1. La2MgNi2 (space group No. 127), (201)-oriented surface, NM calculation: r2SCAN surface energy 0.92 J/m²
2. HgCdSeS (space group R3m), (01-18) surface: r2SCAN+rVV10 surface energy 0.41 J/m²